First-principles data

Task: estimate the DFT (r2SCAN) result for an O atom (bonded to 2 Ga and 1 Zn; 3.24 Å from the defect) at interstitial H (charge +1; as a hydroxyl; nearest metals Ga at 2.4 Å, In at 2.6 Å, Zn at 2.8 Å, Ga at 3.2 Å and Zn at 3.3 Å) in amorphous InGaZnO4 of low density (4.75 g/cm³) (remark: such values missed their lab check; a learned potential made the glass).
Answer: quadrupole coupling C_Q of ¹⁷O 4.78 MHz and field-gradient asymmetry η 0.49